DFT results

At the r2SCAN meta-GGA level, Mo solute at the fcc Ir Σ5 (001) twist grain boundary (optimal segregation site, A = 0.74 nm² per solute atom) shows a minimum Mo-Ir distance from the solute of 2.62 Å, a Mo solute charge from Bader analysis of 1.24 e and a Mo solute Voronoi volume of 14.1 Å^3.